{"formula": "SmPd2Ga2", "sg": "I4/mmm", "xc": "PBE", "net magnetization [Bohr magnetons per atom]": 1.20}
{"formula": "MnB₂", "sg": "P6/mmm, No. 191", "xc": "rSCAN", "net magnetization [Bohr magnetons per atom]": 0.00, "measured": "saturation moment per atom 0.0833 μB (AlB2 type, bulk magnetic measurements)"}